Computed values

crystal	system	functional	remark	result
Pca2_1 Hf$_{0.5}$Zr$_{0.5}$O$_{2}$ (001) slab in vacuum (6 cation layers)	alternating hafnium and zirconium planes, polar c axis, 1 HF taken up for every 26 Å² of each face, faces designated by the polarization as cut	PBEsol on r²SCAN+rVV10 geometries	not checked against measurements	energy of the crystal that it was cut from relative to the bulk monoclinic (P21/c) phase 55.8 meV per cation
vacuum-separated ZrO$_{2}$ (100) slab containing 8 cation planes and constructed from the tetragonal structure (space group P42/nmc)	indexed with a = 3.6 Å, b = 3.6 Å, c = 5.2 Å, (2×1) surface cell, unpassivated	LDA on r²SCAN+rVV10 geometries	not checked against measurements	energy of the crystal that it was cut from relative to the bulk monoclinic (P21/c) phase 54.7 meV per cation
Pca2_1 HfO$_{2}$ (011) slab in vacuum (8 cation layers)	c as the polar axis, 2 O removed from each side per 37 Å² cell, 2 F added for every O removed	r²SCAN+rVV10	not checked against measurements	energy of the crystal that it was cut from relative to the bulk monoclinic (P21/c) phase 44.8 meV per cation; vacuum level at the polarization's positive face minus that at its negative face -1.94 eV